Computed values

RbAuTe (P63/mmc), Ba substituting for Rb, 1 in 8; LDA (remark: doubtful: it includes the strain energy of another functional's geometry); energy of substitution -0.71 eV
Ni1 Zn4 Zr5 (P4/mmm, tetragonal); SevenNet-0 (machine-learned potential); cell volume per atom 18.2 Å^3/atom
O6 Pr1 Sb1 Sr2 (P21/c, monoclinic), Rb replacing Sr, 25% Rb; HLE16; cell spin magnetic moment 3 Bohr magnetons; largest atomic spin magnetic moment 1.955 Bohr magnetons
Fe3 Ni2 Pt1 (Pmma, orthorhombic), (100) slab, 5.5 Å film; BEEF-vdW; computed band gap 0.00 eV
Co1 Cu3 Ti4 (P4mm, tetragonal), Ag replacing Cu (next to 2 Co, 6 Cu and 6 Ti), 1 in 12; r2SCAN; energy of substitution 0.52 eV
CeH2P2O6, sheet; r2SCAN; valence band maximum below the vacuum level 7.04 eV
Ga6 Mn5 (Immm, orthorhombic), (001) slab, 5.9 Å film; PBEsol; density of states within about 0.2 eV of the Fermi energy 0.794 states/eV per atom; largest atomic spin magnetic moment 3.301 Bohr magnetons
Sc2Ti2CBi2 (I4/mmm), (001) surface, 22.3 Å film; mBEEF (remark: doubtful: it includes the strain energy of another functional's geometry); surface energy γ 0.53 J m-2
CaAu3Sn3 (P21/m), (010) surface, 9.4 Å film; r²SCAN+SOC; WF 4.16 eV
ordered Ga2Se1.5Te1.5 (Cm, monoclinic), (010) slab, 4.0 Å film; PET-OMAD-S (machine-learned potential); surface energy γ 0.26 J m-2
Sc3Sb2Te (C2/m); r²SCAN+SOC; ΔHf -1.23 eV/atom
rock-salt thulium antimonide, (001) slab, 12.2 Å film; WC (remark: doubtful: it includes the strain energy of another functional's geometry); surface energy γ 0.60 J m-2
CuP4, (010) film, about 7 Å thick, with As for the outermost P; PBEsol; WF 4.72 eV
ordered Cd0.25Hg0.25Zn0.5Se0.875S0.125 (Pm, monoclinic); PBEsol (remark: doubtful: the gap is so narrow that the bands may be crossed or inverted); computed band gap 0.09 eV
Bi2 Hg1 Sn2 (P4/mbm, tetragonal), (100) slab, 12.9 Å film; r2SCAN; surface energy γ 0.24 J m-2
S4 Sb1 V1 (C2/m, monoclinic), 2D sheet, 2 layers; HSE06+D3(BJ); largest atomic spin magnetic moment 1.768 Bohr magnetons